a Ge dangling bond (backed by two Si and one Ge) near the interface of SiO2 on relaxed Si0.25Ge0.75(001) (1.4 Å into the Si0.25Ge0.75 from interface 1, total charge 0, reaction: Ge• + NH3 → Ge-NH2 + H) was studied in HSE06 hybrid DFT (remark: one path at one site in one model; the bonds that change differ from those named; the released atom ends up bonded, not free; an end point may not be fully relaxed; the path dips below its start; not checked against measurements), where its relative energy of the initial state (zero: separated neutral dangling bond and NH3 gas molecule) equals 0.38 eV.

Within HSE06 hybrid DFT, a Si dangling bond (backed by two Si and one Ge, a model of the Pb1 centre) near the interface of SiO2/Si0.5Ge0.5(001) interface with the Si0.5Ge0.5 strained to Si (1.0 Å into the Si0.5Ge0.5 from interface 1, total charge 0, reaction: Si• + NH3 → Si-NH2 + H) (remark: one path at one site in one model; the bonds that change differ from those named; the released atom ends up bonded, not free; not checked against measurements) is found to have a relative energy of the initial state (zero: separated neutral dangling bond and NH3 gas molecule) of 0.21 eV and a TS energy referenced to the separated reactants, neutral dangling bond and gas-phase NH3 of 1.96 eV.